Simulation summary

hexagonal Ni4LaB in P6/mmm, r2SCAN structure by LAK + Boltzmann transport with a constant mean free path (remark: not checked against measurements) → transverse orbital magnetoresistance Δρ/ρ (averaged over three axes, with field times mean free path at 100 T nm) 2.2 %, transverse orbital magnetoresistance Δρ/ρ (averaged over three axes, with field times mean free path at 1000 T nm) 50 %, longitudinal orbital magnetoresistance Δρ/ρ (averaged over three axes, with field times mean free path at 100 T nm) 1.2 %, longitudinal orbital magnetoresistance Δρ/ρ (averaged over three axes, with field times mean free path at 1000 T nm) 31 %
Ni3Ti-type Pt3Zr, r2SCAN structure by PBEsol + Boltzmann transport with a constant mean free path (remark: not checked against measurements) → transverse orbital magnetoresistance Δρ/ρ (averaged over three axes, with field times mean free path at 100 T nm) 1.5 %, transverse orbital magnetoresistance Δρ/ρ (averaged over three axes, with field times mean free path at 1000 T nm) 66 %, longitudinal orbital magnetoresistance Δρ/ρ (averaged over three axes, with field times mean free path at 100 T nm) 0.33 %, longitudinal orbital magnetoresistance Δρ/ρ (averaged over three axes, with field times mean free path at 1000 T nm) 6.0 %
L12 Ir3Zr in Pm-3m, r2SCAN structure by HSE06 + Boltzmann transport with a constant mean free path (remark: not checked against measurements) → transverse orbital magnetoresistance Δρ/ρ (averaged over three axes, with field times mean free path at 100 T nm) 0.47 %, transverse orbital magnetoresistance Δρ/ρ (averaged over three axes, with field times mean free path at 1000 T nm) 20 %, longitudinal orbital magnetoresistance Δρ/ρ (averaged over three axes, with field times mean free path at 100 T nm) 0.21 %, longitudinal orbital magnetoresistance Δρ/ρ (averaged over three axes, with field times mean free path at 1000 T nm) 5.1 %
Td-IrNbTe4 in Pmn21, r2SCAN structure, axes a < b < c by r2SCAN + Boltzmann transport with a constant mean free path (remark: not checked against measurements; without dispersion, so weakly bound layers or chains may lie too far apart; its Fermi surface is small, so slight doping could change this greatly) → transverse orbital magnetoresistance Δρ/ρ (averaged over three axes, with field times mean free path at 100 T nm) 4.4 %, transverse orbital magnetoresistance Δρ/ρ (averaged over three axes, with field times mean free path at 1000 T nm) 130 %, longitudinal orbital magnetoresistance Δρ/ρ (averaged over three axes, with field times mean free path at 100 T nm) 1.5 %, longitudinal orbital magnetoresistance Δρ/ρ (averaged over three axes, with field times mean free path at 1000 T nm) 11 %